Computed values

Crystal  Symmetry  System  Functional  Remark  Softest optical mode frequency at q = 0 (negative if unstable) [1/cm]
LiGeNO  No. 59  -  MACE-MPA-0 (machine-learned potential)  -  164.7
SrCu2F6  No. 12  -  SevenNet-0 (machine-learned potential)  -  63.34
ScTiCu  No. 189  -  PET-OMat-S (machine-learned potential)  -  111.5
Sc4Ag2CuAl  R-3m  -  GGA-PBEsol  -  62.61
Ba4Pd4Li3AuZn4  No. 160  -  GGA-PBEsol  -  50.12
ordered Sn0.5Ge0.5Pb2  No. 156  -  PET-OMAD-S (machine-learned potential)  -  12.93
Y2Pt3Pd3  Pmmm  -  SevenNet-l3i5 (machine-learned potential)  -  71.31
C28H24N2O4S4  No. 2  at 0.5 GPa  PET-MAD-S 1.6+D3(BJ) (machine-learned potential)  -  44.42
Al2Ga2SSe5  No. 164  -  BEEF-vdW  -  -182.0
BaCaMg4As4  No. 67  -  PET-MAD-S 1.6 (machine-learned potential)  -  -55.28
TiWNiSi3  No. 38  -  MACE-MPA-0 (machine-learned potential)  doubtful: it relaxed to a cell whose proportions differ from the given one's by over 8%  109.8
C9H6FeO8  No. 2  at 1.5 GPa  HSE06+D3(BJ)  -  43.78
Cs2AlGaS4  No. 5  -  GGA-PBEsol  -  31.02
Np  P4/nmm  +1% biaxial strain in the (001) plane  CHGNet 0.3.0 (machine-learned potential)  doubtful: it relaxed to a cell whose proportions differ from the given one's by over 8%  22.91
AgAuZnSiTe4  No. 82  -  r²SCAN  -  22.37
Co3PtNi2  P3m1  -  EAM (force field)  -  50.28
CuMn3Ag2  No. 6  -  PET-OMat-S (machine-learned potential)  doubtful  85.98
PtAg5  No. 12  -  EAM (force field)  -  62.48
KBaGeO3F  P-6m2  -  SevenNet-0 (machine-learned potential)  -  -74.95
HfZrS2Te2  -  2D form, +1.5% uniaxial strain in its plane, at right angles to a shortest lattice vector, other dimensions held  r²SCAN  doubtful: the k-mesh, or the interpolation on it, may be too coarse  -127.6
Co3Al2B2  No. 65  -  r²SCAN  -  125.4
KNaAl2Ge2  No. 99  at 2 GPa  PET-OMAD-S (machine-learned potential)  -  91.82
MnGa2PO8  No. 65  -  PET-OMat-S (machine-learned potential)  -  75.64
Ba3GeO5  No. 215  -  MACE-MPA-0 (machine-learned potential)  -  58.52
In3CuO  No. 127  -  MACE-MPA-0 (machine-learned potential)  doubtful: it relaxed to a cell whose proportions differ from the given one's by over 8%  -59.55
SrRuN3  No. 63  -  MACE-MPA-0 (machine-learned potential)  -  22.35
Fe2Pd8Ga  No. 12  -  PET-OMat-S (machine-learned potential)  -  83.17
HfS2  -  2D form  r²SCAN  -  155.1
In2PbMgCl6  No. 148  -  MACE-MPA-0 (machine-learned potential)  -  36.21
NiAg3  No. 129  -  EAM (force field)  -  45.77
YbHg2P2  No. 164  -  MACE-MPA-0 (machine-learned potential)  -  53.13
ZrMnRhGe  No. 216  -  BEEF-vdW  -  172.8